First-principles data

crystal; space group; case; method; remark; result
Si vacancy on the Ca/Si-terminated (001) surface of CrB-type CaSi; -; unreconstructed; r²SCAN + transition-state theory with r²SCAN vibrations; "this method missed its lab check on pure metals' adatoms; may not be converged with the cell's size; uses lower magnetic states in which it wasn't relaxed; this ideal face wouldn't be stable in equilibrium"; log10 of the single-defect diffusivity transverse to [100] in cm² s⁻¹ at 300 °C -15.9
nickel monosilicide (NiSi); Pnma; Al substitutional on Si, chemical-potential range limited by precipitation of the pure elements or by vacancies forming spontaneously, without other compounds as competing phases; RPBE on r²SCAN geometries; not checked against measurements; "heat of solution of bulk aluminum at the Ni-rich limit -1.11 eV; heat of solution of bulk aluminum at the Si-rich limit -0.18 eV"
reaction Al(CH3CH(CH2)CH3)3I* → Al(CH3CH(CH2)CH3)2I* + CH3CH(CH2)CH3* on Al-terminated θ-CuAl2(001); -; -; optB88-vdW//rev-vdW-DF2; "the same calculation in rev-vdW-DF2 missed its lab check; only an estimate, as no saddle converged"; reaction barrier measured from the adsorbed reactant 0.32 eV
aq. reaction yielding SiH3(NH2) + Si(OH)(NH2)2(OP(O)(OH)2) from Si(OH)(NH2)2(NHSiH3) + H3PO4; -; 1 mol dm⁻³ in pure water, undissociated forms, no explicit solvent; r²SCAN-D4/SMD//B3LYP-D4; checked against only a few measurements; ΔG at 25 °C -69.1 kJ mol⁻¹